DFT results

Formula & Symmetry & Functional & Average nearest-neighbor distance for bromine atoms [Å] \\
\hline
triclinic Cs2PuBr3Cl3 & P1 & DFT-PBEsol & 2.733 \\